First-principles data

Rh substituting for Co in MoIr2Co (Cmcm) (1 in 8) was studied in r2SCAN+rVV10, where its ΔE_sub equals -0.43 eV.
Within SevenNet-0 (machine-learned potential), Y5Ag (#123) is found to have a V/N of 30.0 Å^3/atom.
Neutral P on the Ga site in GaAlB2P4 (#8) (32-atom supercell, elemental reference states) was studied in r2SCAN, where its formation energy E_f equals 2.22 eV.
Within r2SCAN+D3(BJ), HfZrS3Te (#164) is found to have a lattice parameter along the a axis of 3.717 Å and a c lattice constant of 24.58 Å.
Within HISS, BaRh2In (10-10) (#166) (8.0 Å thick) is found to have a vacuum work function of 3.28 eV.
SrZnO2 (10-10) (#152) (16.3 Å thick) was studied in HISS (remark: doubtful: it includes the strain energy of another functional's geometry), where its surface formation energy equals 1.02 J/m2.
Within r2SCAN+SOC, a neutral Au vacancy defect (site 1 of 7) in Au14CuGe (#38) (32-atom supercell, elemental reference states) (remark: doubtful: it includes the strain energy of another functional's geometry) is found to have a formation energy E_f of 0.53 eV.
Within r2SCAN, Sn incorporated on the Ti sublattice in CsCl-type TiRu (site fraction 1/16) is found to have a ΔE_sub of 0.97 eV.
Within r2SCAN, CuP2 (001) (#14) (10.3 Å thick) is found to have a surface formation energy of 1.36 J/m2.
Pt2AgCuAl4 (#25) was studied in r2SCAN, where its lattice parameter along the a axis equals 3.864 Å, its b lattice parameter equals 3.868 Å, its c lattice constant equals 7.902 Å, its mass per unit volume equals 9.415 g/cm^3, its average distance from each atom to its closest neighbor equals 2.561 Å and its mean interatomic distance between platinum and its 12 nearest neighbouring atoms equals 2.739 Å.
Hf5SSe8Te (#8) was studied in PET-MAD-S 1.6+D3(BJ) (machine-learned potential), where its bulk elastic modulus equals 31 GPa.
Within PBEsol, TaRhNiZn (I-4m2) (remark: without LO-TO splitting) is found to have a highest optical phonon frequency at Γ of 224 cm⁻¹.
Within PBEsol, Zr4Pd3PtIn8 (#139) is found to have a formation energy of -0.47 eV atom⁻¹.
Na2Sb2SeS3 (#6) was studied in PBEsol+D3 (remark: doubtful: it includes the strain energy of another functional's geometry), where its NaSbSe2–NaSbS2 mixing energy (R-3m endmembers as reference) equals 30.52 meV atom⁻¹.
Ir2CoAl (P3m1) was studied in r2SCAN (remark: doubtful), where its formation energy equals -0.17 eV atom⁻¹.
In the lab, TaB2 (P6/mmm) shows a work function of 4.09 eV (298 K). Within HISS, AlB2-type TaB2 (10-11) (16.6 Å thick) is found to have a vacuum work function of 4.42 eV.